When a neutral O vacancy defect (Vac_O) (next to 2 Hf and 1 Ti) in TiZrHf2O8 (Pm, monoclinic) (supercell size: 24 atoms, reference: pure elements) is calculated with PBEsol, the energy of formation is 5.33 eV. We ran PBEsol on a neutral Al vacancy defect (Vac_Al) (site 2 of 3) in Al3ScO6 (Cm, monoclinic) (supercell size: 30 atoms, reference: pure elements) and found that its energy of formation is 11.51 eV. We ran PBEsol on a neutral Ca vacancy defect (Vac_Ca) in MgCu2-type Al2Ca (24-atom cell, Ca-rich growth conditions) and found that its energy of formation is 2.31 eV. When a neutral native Ge interstitial (Ge_i) in SiGe3O8 (C2, monoclinic) (supercell size: 24 atoms, reference: pure elements) is calculated with PBEsol, the energy of formation is 1.57 eV. When the neutral N interstitial (N_i) in Al2Rh (P4/mmm, tetragonal) (24-atom cell, Al-rich growth conditions) is calculated with r2SCAN (remark: doubtful), the energy of formation is -1.31 eV. We ran LAK on a neutral Sn vacancy in Sc3SnC (Pm-3m) (35-atom cell, from the pure elements) (remark: doubtful: it includes the strain energy of another functional's geometry) and found that its energy of formation is 4.47 eV. We ran PBE on a neutral Ge interstitial in Zr2GeSiS2 (P-4m2) (24-atom cell, from the pure elements) (remark: doubtful: it includes the strain energy of another functional's geometry) and found that its energy of formation is 6.90 eV. We ran PBE on a neutral Hf antisite on the Nb site (Hf_Nb) in AlNbHfC (P-3m1, trigonal) (supercell size: 32 atoms, reference: pure elements) (remark: doubtful: it includes the strain energy of another functional's geometry) and found that its energy of formation is -0.51 eV.